Computed values

Crystal & Symmetry & lab value & Functional & Remark & Heat of formation [eV atom⁻¹] \\
\hline
CoFePt2Ni4 & Pmmm & - & SevenNet-l3i5 (machine-learned potential) & - & -0.08 \\
tetragonal NbLaCa$_2$O$_6$ & P4/mmm, No. 123 & - & MACE-MPA-0 (machine-learned potential) & - & -2.69 \\
LiAgSiO3 & Pmm2 & - & MACE-MPA-0 (machine-learned potential) & - & -1.95 \\
RbAgGeF6 & P3m1 & - & WC & doubtful: it includes the strain energy of another functional's geometry & -2.24 \\
hexagonal CuBr & P6$_3$/mmc, No. 194 & CuBr (cubic, F-43m): formation enthalpy -105 kJ/mol, or -0.544 eV/atom & SevenNet-0 (machine-learned potential) & - & -0.32 \\
TaNb3O8 & Pmmm & - & PBEsol & - & -2.66 \\
tetragonal AlCu$_2$N$_2$I & I$\bar{4}$m2, No. 119 & - & SevenNet-l3i5 (machine-learned potential) & - & 0.04 \\
tetragonal GaIn$_2$AsN$_4$ & I$\bar{4}$, No. 82 & - & SevenNet-l3i5 (machine-learned potential) & - & 0.17 \\
rhombohedral In$_6$Te & R$\bar{3}$m, No. 166 & - & MACE-MPA-0 (machine-learned potential) & - & 0.08 \\
monoclinic FeMnB$_8$ & P2/m, No. 10 & - & PET-OMat-S (machine-learned potential) & - & -0.22 \\
cubic PbCa$_2$ & Fm$\bar{3}$m, No. 225 & PbCa2 (Pnma): formation enthalpy -212 kJ/mol (298 K) & PBE & - & -0.52 \\
orthorhombic VCoK$_2$F$_8$ & Cmme, No. 67 & - & PBE+U & - & -2.92 \\
tetragonal WCaO$_4$ & - & formation enthalpy -392.5 kcal/mol (298 K) & PBEsol & - & -2.69 \\
trigonal Mg$_3$CdS$_4$ & P3m1, No. 156 & - & SevenNet-0 (machine-learned potential) & - & -1.22 \\
rhombohedral B$_4$NPSb$_2$ & R3m, No. 160 & - & MACE-MPA-0 (machine-learned potential) & - & 0.42 \\
tetragonal ZrHfO$_4$ & P$\bar{4}$m2, No. 115 & - & r²SCAN & doubtful: it includes the strain energy of another functional's geometry & -3.74 \\